{"compound": "Ge_2O≡Ge• dangling bond with added SH, near the HfO2/Ge(001) interface", "system": "0.3 Å into the Ge from interface 2, the lower (001) face of Ge against HfO2", "method": "HISS", "remark": "one site in one model; the site was built around H, so may be tight; a lower structure may be missing; a nearby site is lower; a lower state of another sort isn't counted; not checked against measurements", "binding energy (positive if bound) relative to a free SH radical (charge 0 before and after) [eV]": 1.58, "binding energy (positive if bound) relative to a free SH radical (Fermi level at mid-gap of Ge) [eV]": 1.39, "binding energy (positive if bound) relative to a free SH radical (Fermi level at the CBM of Ge) [eV]": 0.93}